{"formula": "BiAgLi2O4", "sg": "P2/c, No. 13", "xc": "r²SCAN", "average volume per atom [Å³ per atom]": 11.7}
{"formula": "Na6C4N4", "sg": "C2/m, No. 12", "xc": "HSE", "calculated smallest direct band-gap energy Eg,dir [eV]": 5.43}
{"formula": "NO2I", "sg": "P2_1/m, No. 11", "xc": "r2SCAN+D4", "total magnetic moment per atom [Bohr magnetons per atom]": 0.00}
{"formula": "RbCsO", "sg": "P2_1/c, No. 14", "xc": "HSE", "calculated smallest direct band-gap energy Eg,dir [eV]": 2.96}
{"formula": "Th3Si2", "sg": "P4/mbm", "xc": "GGA-PBEsol", "Allen–Dynes logarithmic average frequency [meV]": 11.3, "clean-limit London penetration depth [nm]": 73, "intrinsic coherence length ξ0 [nm]": 829, "twice the first moment of the Eliashberg function α²F(ω) [meV²]": 103}
{"formula": "PtCe", "sg": "Cmcm, No. 63", "xc": "GGA-PBE", "calculated band gap [eV]": 0.00, "lab value": "band gap = 0 eV (CrB type, a metal, no gap)"}
{"formula": "NbSi2N4", "sg": "R3m, No. 160", "xc": "r²SCAN", "max. atomic moment [μ_B]": 0.37, "saturation magnetisation μ_0M_s [T]": 0.00, "energy of the lowest non-ferromagnetic order relative to the ferromagnetic state [meV per magnetic atom]": -5}
{"formula": "LaFeGe3", "sg": "I4mm", "case": "no spin", "xc": "r²SCAN", "calculated band gap [eV]": 0.00}
{"formula": "Chevrel-phase Mo6PbSe8", "xc": "r²SCAN", "density ρ [g cm⁻³]": 7.25, "energy above the convex hull of competing phases [meV atom⁻¹]": 2, "cohesive energy Ec [eV per atom]": 4.40, "electronic DOS g(EF) [per eV per atom]": 0.47, "lab value": "Pb0.5Mo3Se4 (alloy, rhombohedral, R-3): density = 7.44 g/cm³ (calculated from X-ray cell)"}
{"formula": "Sn4AuK5", "sg": "I-4, No. 82", "xc": "HSE", "calculated band gap [eV]": 1.00}
{"formula": "Pt3As2P4", "sg": "Pbca, No. 61", "xc": "r²SCAN", "bulk modulus [GPa]": 177}
{"formula": "Fr2GeH6", "sg": "P6_3mc, No. 186", "xc": "r²SCAN", "density ρ [g cm⁻³]": 4.25, "energy above the convex hull of competing phases [meV atom⁻¹]": 26}
{"formula": "NiCoSi", "sg": "Pnma, No. 62", "xc": "r²SCAN", "bulk modulus [GPa]": 227}
{"formula": "Nb4C3", "sg": "Pm-3m, No. 221", "xc": "r²SCAN", "average volume per atom [Å³ per atom]": 12.6}
{"formula": "RbNiO3", "sg": "P63/mmc", "xc": "r²SCAN", "total magnetic moment per atom [Bohr magnetons per atom]": 0.20}
{"formula": "BiAg3S2Br2", "sg": "R-3m, No. 166", "xc": "HSE", "calculated band gap [eV]": 1.20}